[rev-vdW-DF2] CH3CH2NHCH3* → CH3CHNHCH3* + H* on Rh(111): C–H distance in the transition state, breaking bond = 1.48 Å, imaginary frequency of the transition state (magnitude, rigid slab) = 871 cm^-1, q_Bader(ads) at the TS = 0.14 e, ΔE_ZPE‡ for the forward reaction = -0.16 eV
[GGA-PBEsol] Sc substituting for Al at the coincidence interface of Al3Sc(111) with O-terminated α-quartz SiO2(0001), one antisite atom per 0.87 nm², matched at 3:4 surface cells, rotated by 30°, SiO2 strained by 1.7% and 1.7% (remark: the same calculation in r2SCAN missed its lab check; an idealized interface, with no sites tried inside the SiO2; the partner has distorted; a lower structure may exist; the conductor would break within itself first; the fracture surfaces are metastable; the bare oxygen-rich face may have a lower form): Rice–Wang strengthening energy per antisite atom on the Al3Sc fracture surface (positive if strengthening, negative if embrittling) = 1.10 eV
[ωB97M-V/C-PCM//B3LYP-D4] the aqueous cleavage of the Si-O bond of Si(OSiH3)(OH)2-OSiH3 (a cluster model of SiO2) by NH2OH (by its O), 3 further explicit waters, etchant at 1 mol/L, associative path (remark: this method missed its lab check; the change with temperature is unreliable): log10 of the reaction rate per bond in 1/s from the Eyring equation at 80 °C with 1 M etchant = -3.3
[HSE] 3C-SiC, V(C) center, in its lowest form at each charge (remark: not checked against measurements): lowest eigenvalue of the elastic dipole tensor in charge state 0 (positive for lattice expansion) = -10.9 eV, intermediate principal elastic dipole component, charge 0 (sign convention: positive = expansive) = -10.9 eV, P_1 in the 0 charge state (elastic dipole principal values ordered P_1 ≥ P_2 ≥ P_3, positive for dilatation of the crystal) = 12.0 eV
[PBE0-D3(BJ)] gas-phase reaction [GaMe2(NH2)]2 → 2 GaMe2(NH2) (remark: not checked against measurements): reaction enthalpy for dissociation at 298 K = 186.0 kJ mol⁻¹, entropy of reaction, ΔS_rxn (T = 298 K, P = 1 bar) = 219 J/(mol K)
[scalar-relativistic r²SCAN] two-atom system of uncharged He and Y in free space, lowest electronic state found, classical scattering by the repulsive part of the potential, Y striking He at rest, by laboratory energy (remark: not checked against measurements): nuclear stopping cross-section S_n(E) at E = 2321 eV = 321 eV Å², nuclear stopping cross-section S_n(E) at E = 6964 eV = 467 eV Å², nuclear stopping cross-section S_n(E) at E = 23212 eV = 587 eV Å², nuclear stopping cross-section S_n(E) at E = 69636 eV = 604 eV Å²
[PBEsol at r²SCAN's lattice] hafnium zirconium oxide (HfZrO4) [Pc, monoclinic], Al(Zr)–H(i), polar orthorhombic phase, Hf and Zr in alternate (001) planes, charge -2, C1 symmetry, local vibrational mode: the 2nd highest of 3: harmonic mode frequency ω (96-site supercell, Brillouin zone sampled at one point) = 1134 cm^-1
[PW6B95-D3(BJ)//ωB97X-D3(BJ)] gas-phase proton-transfer reaction SiF4 + HCl → SiClF3 + HF: heat of reaction ΔH at 298 K = 55.0 kJ mol⁻¹
[ωB97X-D3(BJ)] gaseous InEtCl2, name: dichloro(ethyl)indium: In–C interatomic distance (central atom to ligand) = 2.128 Å, In–Cl interatomic distance (central atom to ligand) = 2.320 Å, smallest angle subtended at indium by its carbon and chlorine neighbours = 121 deg, largest C–In–Cl bond angle = 127 deg, Cl–In–Cl valence angle = 111 deg
[scalar-relativistic LDA] two-atom system of uncharged H and Ge in free space, lowest electronic state found, relative to the separate atoms (remark: not checked against measurements): interaction energy at a separation of 0.6 Å = 42.63 eV, interaction energy at a separation of 0.7 Å = 25.14 eV, interaction energy at a separation of 0.8 Å = 14.28 eV, interaction energy at a separation of 0.9 Å = 7.407 eV, interaction energy at a separation of 1 Å = 3.048 eV, interaction energy at a separation of 1.1 Å = 0.305 eV
[HSE] m-HfO2, W(Hf) center, charge +1, spin 1/2, about C1 symmetry, nucleus: O with 1 W at 2.05 Å and 3 Hf at 2.18 to 2.29 Å, 2.05 Å from the atom with the most spin: ¹⁷O principal hyperfine coupling constant (smallest in magnitude) = 3.21 MHz, ¹⁷O principal hyperfine coupling constant (middle by magnitude) = 5.67 MHz, ¹⁷O principal hyperfine coupling constant (largest in magnitude) = -6.54 MHz, core contribution to the ¹⁷O Fermi contact term = 0.84 MHz
[r²SCAN-D4//ωB97X-D3(BJ)] gaseous Mo(SiH3O)2F2: S–T gap (E_singlet − E_triplet) = 39.1 kJ mol⁻¹
[r²SCAN] Al [Fm-3m, cubic], in compression along [110], other stresses relaxed (remark: past the first instability in r2SCAN): lateral strain in the [001] direction at 14% axial compression = 5.4 %, lateral strain in the [001] direction at 16% axial compression = 6.4 %, lateral strain in the [001] direction at 18% axial compression = 7.8 %, lateral strain in the [001] direction at 20% axial compression = 9.1 %, lateral strain in the [001] direction at 22% axial compression = 9.8 %, lateral strain in the [001] direction at 24% axial compression = 10.0 %
[transition-state theory on r²SCAN+rVV10] a-Si3N4 with 4.3 NH2/nm² and 4.3 NH/nm², reaction N-H* + MoCl5 → N-MoCl4* + HCl at a full inhibitor layer of 1,2,4-triazole (bound by triazole + NH2* → C2H2N3* + NH3; 3.4 per nm²), less one molecule per cell,, 1.16 nm² cell, gas at 10 Pa (remark: not checked against measurements; an unconfirmed saddle; its edge-sharing tetrahedra may be unusually reactive; one patch of a glass that a learned potential made; the slab has a lower form; with estimated vibrations): log10 of the net rate per site in s⁻¹ at 250 °C, for this reaction in the absence of competing ones = -1.6, log10 of the net rate per site in s⁻¹ at 400 °C, for this reaction in the absence of competing ones = -0.5, log10 of the net rate per site in s⁻¹ at 550 °C, for this reaction in the absence of competing ones = -0.5
[r²SCAN] oxygen vacancy in low-density amorphous InGaZnO4 (4.75 g/cm³), Fermi level at the conduction band minimum, against ½O2 (remark: a learned potential made the glass; not checked against measurements): standard deviation of the defect formation energy across sites (q = +2) = 0.63 eV, standard deviation of the defect formation energy across sites (q = 0) = 0.45 eV
[HISS] interstitial O2 molecule in a-InGaO with In:Ga = 2:1, at a site beside a void where it rests at charge 0 as a triplet O2 molecule, with O bonded to no metal, and O bonded to no metal (remark: a learned potential made the glass; not checked against measurements, and a related check on crystals missed; one site in one model): (0/2-) thermodynamic transition level below the conduction band edge = 0.43 eV, (0/-) thermodynamic transition level below the conduction band edge = 0.87 eV, (-/2-) thermodynamic transition level below the conduction band edge = -0.01 eV
[r²SCAN + transition-state theory with r²SCAN vibrations] Al adatom on Al/Cu-terminated θ-CuAl2(101), top atoms shifted to the lowest form found in the cut's own cell (remark: this method missed its lab check on pure metals' adatoms; this form of the face wouldn't be stable in equilibrium; the path runs obliquely to this direction): lg D_defect (D in cm²/s, 300 °C, ⊥ [-1-11]) = -6.7, lg(δD) for surface mass transport, δD in cm³/s, T = 100 °C, across [-1-11], stoichiometric crystal = -25.9, lg(δD) for surface mass transport, δD in cm³/s, T = 300 °C, across [-1-11], stoichiometric crystal = -19.7, lg(δD) for surface mass transport, δD in cm³/s, T = 400 °C, across [-1-11], stoichiometric crystal = -18.0
[B2GP-PLYP-D3(BJ)//ωB97X-D3(BJ)] gas-phase dissociative electron attachment e⁻ + GaMeI → GaMe + I⁻ (remark: not checked against measurements): thermodynamic energy threshold E_thr at 0 K = -1.14 eV
[PBE0-D3(BJ)] gas-phase reaction HfF2(OH)2 → HfF2(OH) + OH (remark: not checked against measurements): BDE_298 = 532.8 kJ mol⁻¹, entropy of reaction, ΔS_rxn (T = 298 K, P = 1 bar) = 144 J/(mol K)
[HSE06 on r²SCAN geometries] amorphous InGaZnO_x (In/Ga/Zn molar ratio 1/3/2), Ga atom (bonded to 4 O at 1.82 to 1.99 Å), defect-free, quenched sample 5 (remark: such values missed their lab check; a learned potential made the glass): gallium-71 quadrupolar coupling C_Q = 26.3 MHz
[r²SCAN+rVV10//rev-vdW-DF2] CH2NH* → CH2N* + H* on Mo(111) (remark: not checked against measurements): reaction energy at infinite separation of the adsorbed species = -0.35 eV
[HSE06 on r²SCAN geometries] amorphous InGaZnO_x (In/Ga/Zn molar ratio 3/1/2), O atom (bonded to 1 Ga and 2 Zn; 2.62 Å from the defect) at interstitial H (charge -1; as H on metal; nearest metals Zn at 1.7 Å, In at 2.0 Å, Ga at 2.9 Å, Zn at 2.9 Å and Zn at 3.2 Å) (remark: such values missed their lab check; a learned potential made the glass; usually not the lowest form at this charge): ¹⁷O C_Q = 5.23 MHz
[transition-state theory on rev-vdW-DF2//r²SCAN+rVV10] Cu2O(100) with 5.6 bridging OH/nm² (model of native copper oxide), tetrakis(dimethylamido)hafnium adsorbed on a full inhibitor layer of aniline (bound by aniline + OH* → C6H6N* + H2O; 4.2 per nm²), less one molecule per cell,, 1.43 nm² cell, gas at 10 Pa (remark: not checked against measurements; with estimated vibrations): log10(θ) at adsorption-desorption equilibrium for the intact molecule, 250 °C, reactions ignored = -8.6
[LAK with a full core hole on r²SCAN geometries] amorphous InGaZnO_x (In/Ga/Zn molar ratio 4/1/1), O atom (neighbours In at 2.03 Å (which has 4 O), In at 2.14 Å (4 O), In at 2.17 Å (6 O); 2.0 Å from the defect) at an O vacancy (charge +2; the missing O was bonded to 4 In; nearest metals In at 2.2 Å, In at 2.2 Å, In at 2.7 Å, In at 3.4 Å and In at 3.7 Å), 1 eV broadening, energy scale calibrated to ZnO's measured peak (remark: such values missed their lab check; a learned potential made the glass; includes a lasting rearrangement of the glass): O K-edge absorption onset at a cross section of 0.25 Mb = 531.04 eV, O K-edge XAS centroid (528–548 eV) = 537.93 eV, position of the 1st of 2 absorption peaks at the O K edge = 532.9 eV, O K-edge NEXAFS peak energy (2nd peak out of 2) = 540.4 eV
[HSE06 on r²SCAN geometries] amorphous Ga2O3, O atom (bonded to 4 Ga; 3.50 Å from the defect) at an O vacancy (charge +2; the missing O was bonded to 3 Ga; nearest metals Ga at 2.1 Å, Ga at 2.4 Å, Ga at 3.0 Å, Ga at 3.2 Å and Ga at 3.5 Å) (remark: such values missed their lab check; a learned potential made the glass; the structure isn't a minimum in HSE06; includes a lasting rearrangement of the glass): ¹⁷O C_Q = 2.84 MHz
[ωB97M(2)//PBE0-D3(BJ)] the gas-phase reaction SiMe3(NMe2) + H2O → SiMe2(NMe2)(OH) + CH4 (remark: not checked against measurements; the barrier from the reactants' complex may be much higher): ΔH‡ (298 K), one step, relative to separated reactants = 186.8 kJ mol⁻¹
[r²SCAN+rVV10] amorphous TiO2 with 4.1 OH/nm², tricarbonyl(trimethylenemethane)ruthenium adsorbed on a full inhibitor layer of 3-hexyne (bound by hexyne + H* → C6H11*; 2.7 per nm²), 1.46 nm² cell (remark: one patch of a glass that a learned potential made): shortest carbon–hydrogen distance, from the molecule to an inhibitor = 2.69 Å, Δz of the precursor's Ru from the undisturbed layer's top heavy atom, positive above it = 1.6 Å, net Bader charge of the adsorbed molecule = -0.01 e
[PBE0-D3(BJ)//ωB97X-D3(BJ)] gaseous NbH3, name: niobium trihydride (remark: not checked against measurements; a structure keeps a stray imaginary mode): VIE = 8.33 eV, adiabatic IP = 8.06 eV, vertical electron affinity = 1.24 eV, adiabatic EA = 1.39 eV
[r²SCAN+rVV10] Ta(NMe2)5 adsorbed on Si(110), with one H on each top Si atom, coverage 0.80 per nm², intact (remark: not checked against measurements): adsorption energy E_ads (negative = exothermic) = -0.65 eV
[RPBE on r²SCAN+rVV10 geometries] one Na atom on free-standing pristine monolayer 1H-MoS2 (remark: the same calculation in r2SCAN+rVV10 missed its lab check): binding energy at the global-minimum site with respect to the free atom, positive if bound = 0.87 eV, energy of the transition state for crossing the sheet, with the free atom as zero = 7.28 eV
[ωB97X-D3(BJ)] transition state of the gas-phase abstraction TiCpCl3 + CH3 → TiCpCl2 + CH3Cl, doublet path: length of the Ti-Cl bond being cleaved = 2.23 Å, MBO(Ti–Cl) for the breaking bond = 0.99, interatomic distance R(C-Cl) of the incipient bond = 2.35 Å, Mayer's bond order for the nascent carbon-chlorine bond = 0.30
[r²SCAN + transition-state theory] interstitial H2 molecule in a-GaZnO with Ga:Zn = 1:2, mean over sites beside voids (remark: a learned potential made the glass; not checked against measurements): log10 of the lowest-barrier hop rate per second, H2 → H on metal + hydroxyl, charge 0, 100 °C = 6.0, log10 of the lowest-barrier hop rate per second, H2 → H on metal + hydroxyl, charge 0, 250 °C = 7.5, log10 of the lowest-barrier hop rate per second, H2 → H on metal + hydroxyl, charge 0, 400 °C = 8.4